First-principles data

hafnium zirconium titanium oxide (HfZr$_2$TiO$_8$) (C222), ε$_{biax}$ = +1.5% in the (010) plane | PBEsol (remark: without LO-TO splitting) | highest phonon wavenumber at q = 0 (without LO–TO splitting) 787 cm^-1
calcium lanthanum gallium silicide (CaLaGaSi) (Amm2) | PBEsol (remark: without LO-TO splitting) | highest phonon wavenumber at q = 0 (without LO–TO splitting) 288 cm^-1
intermetallic Co$_2$Au$_6$Ni (Fmmm) | PET-OMat-S (machine-learned potential) (remark: without LO-TO splitting) | highest phonon wavenumber at q = 0 (without LO–TO splitting) 202 cm^-1
Nd$_2$S$_2$Te (I4/mmm) | PET-OMat-S (machine-learned potential) (remark: without LO-TO splitting) | highest phonon wavenumber at q = 0 (without LO–TO splitting) 311 cm^-1
SrIr2Si2 (I4/mmm) | PBEsol (remark: without LO-TO splitting) | highest phonon wavenumber at q = 0 (without LO–TO splitting) 402 cm^-1
double perovskite Cs$_2$AgAuCl$_6$ (I4/mmm), +1.6% [001] uniaxial strain | PBEsol (remark: without LO-TO splitting) | highest phonon wavenumber at q = 0 (without LO–TO splitting) 325 cm^-1
intermetallic AgInSn$_5$ (P4/mmm) | PET-MAD-S 1.6 (machine-learned potential) (remark: without LO-TO splitting) | highest phonon wavenumber at q = 0 (without LO–TO splitting) 115 cm^-1
Hf3Mo2C2N3 (R3m) | MACE-MPA-0 (machine-learned potential) (remark: without LO-TO splitting) | highest phonon wavenumber at q = 0 (without LO–TO splitting) 542 cm^-1
C$_{10}$H$_{22}$MnN$_4$O$_{16}$P$_4$ (P$\bar{1}$) | r²SCAN+rVV10 (remark: without LO-TO splitting) | highest phonon wavenumber at q = 0 (without LO–TO splitting) 3682 cm^-1
intermetallic Fe$_{14}$CoPt (I4/mmm) | EAM (force field) (remark: without LO-TO splitting) | highest phonon wavenumber at q = 0 (without LO–TO splitting) 321 cm^-1
TiCoCuIr (F-43m) | PET-OMat-S (machine-learned potential) (remark: without LO-TO splitting) | highest phonon wavenumber at q = 0 (without LO–TO splitting) 210 cm^-1
intermetallic Cu$_5$SnPb (P4/mmm) | PET-OMat-S (machine-learned potential) (remark: without LO-TO splitting) | highest phonon wavenumber at q = 0 (without LO–TO splitting) 205 cm^-1